Simulation summary

amorphous Nb1O1.82N0.45 on 4H-SiC was studied in r2SCAN (remark: a learned potential made the glass), where its dielectric layer mass density equals 3.92 g cm⁻³ and its electronic dielectric constant of the gate insulator equals 4.89.
Within r2SCAN, amorphous Nb0.7Zr0.3O2.35 on 4H-SiC (remark: a learned potential made the glass) is found to have a dielectric layer mass density of 3.80 g cm⁻³ and an electronic dielectric constant of the gate insulator of 3.67.
Within r2SCAN, the Al0.8Ga0.2O1.5–GaN interface (remark: a learned potential made the glass) is found to have a dielectric layer mass density of 3.29 g cm⁻³ and an electronic dielectric constant of the gate insulator of 2.74.
the Si0.8P0.2O2.1–4H-SiC interface was studied in r2SCAN (remark: a learned potential made the glass), where its dielectric layer mass density equals 2.18 g cm⁻³ and its electronic dielectric constant of the gate insulator equals 2.10.
amorphous Sc2O3 on 4H-SiC was studied in r2SCAN (remark: a learned potential made the glass), where its dielectric layer mass density equals 3.46 g cm⁻³ and its electronic dielectric constant of the gate insulator equals 4.00.
Within r2SCAN, the Ge0.5Nb0.5O1.93N0.21–4H-SiC interface (remark: a learned potential made the glass) is found to have a dielectric layer mass density of 3.61 g cm⁻³ and an electronic dielectric constant of the gate insulator of 3.30.
the Hf0.9Er0.1O1.95–GaN interface was studied in r2SCAN (remark: a learned potential made the glass), where its dielectric layer mass density equals 9.01 g cm⁻³ and its electronic dielectric constant of the gate insulator equals 4.08.
Within r2SCAN, the Hf0.7Ta0.3O1.31N0.56–GaN interface (remark: a learned potential made the glass) is found to have a dielectric layer mass density of 9.31 g cm⁻³ and an electronic dielectric constant of the gate insulator of 5.29.
Within r2SCAN, amorphous Al0.8Ca0.2O1.4 on GaN (remark: a learned potential made the glass) is found to have a dielectric layer mass density of 2.73 g cm⁻³ and an electronic dielectric constant of the gate insulator of 2.60.
the Zr0.6Al0.4O1.8–GaN interface was studied in r2SCAN (remark: a learned potential made the glass), where its dielectric layer mass density equals 4.51 g cm⁻³ and its electronic dielectric constant of the gate insulator equals 3.83.
Within r2SCAN, the Y0.5Zr0.5O1.27N0.32–4H-SiC interface (remark: a learned potential made the glass) is found to have a dielectric layer mass density of 5.15 g cm⁻³ and an electronic dielectric constant of the gate insulator of 4.63.
the Sc0.6Ti0.4O1.24N0.31–4H-SiC interface was studied in r2SCAN (remark: a learned potential made the glass), where its dielectric layer mass density equals 3.69 g cm⁻³ and its electronic dielectric constant of the gate insulator equals 5.09.
Within r2SCAN, the Mg0.7Sc0.3O1.15–4H-SiC interface (remark: a learned potential made the glass) is found to have a dielectric layer mass density of 3.20 g cm⁻³ and an electronic dielectric constant of the gate insulator of 3.33.
Within r2SCAN, the Tb0.9Hf0.1O1.55–GaN interface (remark: a learned potential made the glass) is found to have a dielectric layer mass density of 8.01 g cm⁻³ and an electronic dielectric constant of the gate insulator of 3.88.
the La2Sr2O5–4H-SiC interface was studied in r2SCAN (remark: a learned potential made the glass), where its dielectric layer mass density equals 4.97 g cm⁻³ and its electronic dielectric constant of the gate insulator equals 3.60.
Within r2SCAN, amorphous Nb0.6Ge0.4O2.3 on 4H-SiC (remark: a learned potential made the glass) is found to have a dielectric layer mass density of 3.28 g cm⁻³ and an electronic dielectric constant of the gate insulator of 3.04.